First-principles data

When the reaction HfCp(NMe2)3 → Hf(C5H5)(NMe2)2* + NMe2* (HfCp(NMe2)3 = (cyclopentadienyl)tris(dimethylamido)hafnium) at a full inhibitor layer of butylphosphonic acid (bound by BuPO3H2 → PC4H10O3* + ½ H2; 5.7 per nm²), less one molecule per cell, on clean (0001) surface of ruthenium (1.57 nm² cell, gas at 10 Pa) is calculated with transition-state theory on rev-vdW-DF2//r²SCAN+rVV10 (remark: not checked against measurements; a surface atom is drawn up, over an unknown barrier; from a constrained structure, not a true saddle; its electronic state is in doubt; the final products' energy is unknown; the reference layer relaxed to a lower form; with estimated vibrations), the log10 of the net rate per site in s⁻¹, ignoring competing reactions (150 °C) is -94.7, the log10 of the net rate per site in s⁻¹, ignoring competing reactions (250 °C) is -77.9 and the log10 of the net rate per site in s⁻¹, ignoring competing reactions (350 °C) is -66.5.

When the reaction [C4H9S]* + Ru(EtCp)2 → EtCp* + [C4H9S]Ru(EtCp) (Ru(EtCp)2 = bis(ethylcyclopentadienyl)ruthenium) at a full inhibitor layer of butanethiol (bound by BuSH → C4H9S* + ½ H2; 6.1 per nm²), less one molecule per cell, on clean (111) surface of copper (1.48 nm² cell, gas at 10 Pa) is calculated with transition-state theory on r²SCAN+rVV10 (remark: not checked against measurements; a higher saddle may lie on the way; an inhibitor lifts off the surface, over an unknown barrier; an unconfirmed saddle; includes a rearrangement of the surface; the top may be a constrained point on the way into the layer; with estimated vibrations), the log10 of the net rate per site in s⁻¹, ignoring competing reactions (150 °C) is -27.0, the log10 of the net rate per site in s⁻¹, ignoring competing reactions (250 °C) is -21.2 and the log10 of the net rate per site in s⁻¹, ignoring competing reactions (350 °C) is -17.6.

When the reaction [C2H2N3]* + Mo(CO)6 → [C2H2N3]Mo(CO)5* + CO at a full inhibitor layer of 1,2,4-triazole (bound by triazole + OH* → C2H2N3* + H2O; 2.7 per nm²) on OH-terminated amorphous Al2O3 (7.2 OH nm⁻²) (1.11 nm² cell, gas at 10 Pa) is calculated with transition-state theory on optB88-vdW//r²SCAN+rVV10 (remark: not checked against measurements; an unconfirmed saddle; one patch of a glass that a learned potential made; the slab has a lower form; with estimated vibrations), the log10 of the net rate per site in s⁻¹, ignoring competing reactions (150 °C) is -9.7, the log10 of the net rate per site in s⁻¹, ignoring competing reactions (250 °C) is -7.8 and the log10 of the net rate per site in s⁻¹, ignoring competing reactions (350 °C) is -6.5.

When the reaction [C4H9O3P]H* + Hf(MeCp)2Me(OMe) → [C4H9O3P]Hf(MeCp)2(OMe)* + CH4 (Hf(MeCp)2Me(OMe) = methoxo(methyl)bis(methylcyclopentadienyl)hafnium) at a full inhibitor layer of butylphosphonic acid (bound by BuPO3H2 + OH* → PC4H10O3* + H2O; 3.4 per nm²), less one molecule per cell, on OH-terminated amorphous SiO2 (4.1 OH nm⁻²) (1.45 nm² cell, gas at 10 Pa) is calculated with transition-state theory on optB88-vdW//r²SCAN+rVV10 (remark: not checked against measurements; from a constrained structure, not a true saddle; one patch of a glass that a learned potential made; the slab has a lower form; the true top may be higher; with estimated vibrations), the log10 of the net rate per site in s⁻¹, ignoring competing reactions (150 °C) is 2.7, the log10 of the net rate per site in s⁻¹, ignoring competing reactions (250 °C) is 1.5 and the log10 of the net rate per site in s⁻¹, ignoring competing reactions (350 °C) is 0.7.